* monoclinic NiNbF8 (P2/c, #13): r²SCAN+rVV10 ΔH_f -2.77 eV/atom
* rhombohedral BaCa6O(PO4)4 (R-3m, #166): r²SCAN ΔH_f -3.17 eV/atom
* monoclinic SnSi9 (P2/c, #13): r²SCAN+rVV10 ΔH_f 0.05 eV/atom
* cubic RhAgHgGe (F-43m, #216): r²SCAN+rVV10 ΔH_f 0.13 eV/atom
* NiPtP6 (C2/m): r²SCAN ΔH_f -0.40 eV/atom
* tetragonal Ac3Si6N11 (P-421m, #113): r²SCAN ΔH_f -1.48 eV/atom
* AgFeSe2 (Ibam): r²SCAN ΔH_f -0.33 eV/atom
* orthorhombic LiNb8O9 (Pmmm, #47): r²SCAN ΔH_f -2.20 eV/atom
* cubic MgS2O7 (Pa-3, #205): r²SCAN ΔH_f -1.72 eV/atom
* rhombohedral Mg3Se2I2 (R-3m, #166): r²SCAN ΔH_f -1.34 eV/atom
* tetragonal K2Ba3Hf2O5ClF5 (P4/nmm, #129): r²SCAN+rVV10 ΔH_f -3.64 eV/atom
* Li2CuAsS4 (I-4): r²SCAN ΔH_f -0.73 eV/atom
* BaSrGeO4 (P212121): r²SCAN ΔH_f -2.74 eV/atom
* cubic Sc6PtCd (F4132, #210): r²SCAN ΔH_f -0.33 eV/atom
* Ag4Nb5MoO15F5 (P1): r²SCAN+rVV10 ΔH_f -2.36 eV/atom
* rhombohedral Bi7Ge6SbO24 (R3, #146): HSE ΔH_f -1.48 eV/atom
* rhombohedral La13Nd6O28 (R-3m, #166): r²SCAN ΔH_f -3.62 eV/atom
* hexagonal Dy5Si3O12N (P63/m, #176): GGA-PBEsol ΔH_f -3.20 eV/atom
* trigonal Ni5Pt3 (P3m1, #156): GGA-PBEsol ΔH_f -0.03 eV/atom
* monoclinic Ti3CrC4 (C2/m, #12): r²SCAN ΔH_f -0.69 eV/atom
* tetragonal Mn4FeGa3 (P4/mmm, #123): r²SCAN ΔH_f -0.17 eV/atom
* tetragonal GeAs2Se4 (P42/m, #84): r²SCAN+rVV10 ΔH_f -0.18 eV/atom
* monoclinic ZnBe2Te3 (Cc, #9): r²SCAN+rVV10 ΔH_f -0.48 eV/atom
* WPt3 (Cm): r²SCAN ΔH_f -0.29 eV/atom
* orthorhombic MgPt3Cu2 (Cmmm, #65): r²SCAN ΔH_f -0.44 eV/atom
* rhombohedral Zr3Sn2C2 (R-3m, #166): r²SCAN ΔH_f -0.74 eV/atom
* orthorhombic V3O7 (Pbca, #61): r²SCAN+U ΔH_f -2.34 eV/atom; vs expt.: V3O7 (C2/c): formation enthalpy = -2327.9 kJ/mol (298 K)
* orthorhombic Ba3Hf5O13 (Pmma, #51): r²SCAN ΔH_f -3.65 eV/atom
* β-GaS (P63/mmc): rev-vdW-DF2 ΔH_f -0.68 eV/atom; vs expt.: formation enthalpy = -209.2 kJ/mol (298 K)
* cubic BN: HSE ΔH_f -1.29 eV/atom; vs expt.: formation enthalpy = -266.1 kJ/mol (cubic (c-BN), 298 K)
* monoclinic Nb5S6F6 (C2/c, #15): r²SCAN+rVV10 ΔH_f -2.10 eV/atom
* tetragonal Y3Pd15Bi2 (P4/mmm, #123): r²SCAN ΔH_f -0.62 eV/atom